First-principles data

compound  symmetry  case  theory  mean lattice thermal conductivity in r2SCAN+U at 300 K [W/(m K)]  lattice thermal conductivity in its worst direction at 300 K by the Boltzmann equation in r2SCAN+U [W/(m K)]  ratio of the best direction's lattice thermal conductivity to the worst's at 300 K by the Boltzmann equation in r2SCAN+U  mean width of the phonons, as a share of their frequency, at 300 K by the Boltzmann equation in r2SCAN+U [%]  share of the lattice thermal conductivity that is tunnelling between modes at 300 K by the Boltzmann equation in r2SCAN+U [%]
tetragonal K3CuO2  P4_12_12, tetragonal  temperature: 300  Boltzmann equation in r²SCAN+U  0.88  0.72  1.35  6.40  54.00